Task: estimate the HSE06 result for the (100) face of Rb2N3I (P4/mbm, No. 127) (12.4 Å film).
Answer: surface energy σ 0.14 J/m2